When Li on Pb's site in β-PbO (Pbcm) is calculated with the study of a defect (r2SCAN+rVV10, along one configuration coordinate), the width of the defect's emission band at half its height, at 300 K is 0.49 eV and the defect's Huang-Rhys factor is 16.0.
We ran the study of a defect (r2SCAN, along one configuration coordinate) on Ge on Te's site in Ag2CdSiTeS3 (Cm) and found that its width of the defect's emission band at half its height, at 300 K is 0.32 eV and its defect's Huang-Rhys factor is 12.9.
We ran the study of a defect (r2SCAN, along one configuration coordinate) on substitutional Fe on the B site in MgB9N (R-3m) and found that its width of the defect's emission band at half its height, at 300 K is 0.43 eV and its defect's Huang-Rhys factor is 5.0.
We ran the study of a defect (r2SCAN, along one configuration coordinate) on Pd on Cu's site in Cu2ZnSiSe2S2 (C2) and found that its width of the defect's emission band at half its height, at 300 K is 0.25 eV and its defect's Huang-Rhys factor is 7.7.
When Ag on Hg's site in MgHgSi2As4 (I-4) is calculated with the study of a defect (r2SCAN, along one configuration coordinate), the width of the defect's emission band at half its height, at 300 K is 0.18 eV.
We ran the study of a defect (r2SCAN+rVV10, along one configuration coordinate) on substitutional Sn on the Bi site in Bi2SrO4 (C2/m) and found that its width of the defect's emission band at half its height, at 300 K is 0.55 eV and its defect's Huang-Rhys factor is 19.6.
We ran the study of a defect (r2SCAN, along one configuration coordinate) on substitutional Al on the Zr site in ordered Zr0.75Ti0.25O2 (I-42m) and found that its width of the defect's emission band at half its height, at 300 K is 0.67 eV and its defect's Huang-Rhys factor is 24.6.
We ran the study of a defect (r2SCAN, along one configuration coordinate) on substitutional Cr on the Nb site in Nb3LiO8 (P2_1/c) and found that its width of the defect's emission band at half its height, at 300 K is 0.70 eV and its defect's Huang-Rhys factor is 21.7.